glassy InGaZnO$_{4}$, Ga atom (with a share of the trapped electrons; neighbours O at 1.84, 1.87, 1.90 and 1.91 Å; nearest metal In at 3.07 Å; 2.26 Å from the defect) at an O vacancy (charge 0; the missing O was bonded to 1 In, 1 Ga and 1 Zn; nearest metals In at 1.8 Å, Zn at 1.9 Å, Ga at 2.3 Å, In at 2.9 Å and In at 3.5 Å) by r²SCAN (remark: such values missed their lab check; a learned potential made the glass) → ⁷¹Ga C_Q 32.4 MHz, asymmetry η$_{Q}$ of the quadrupole coupling tensor 0.54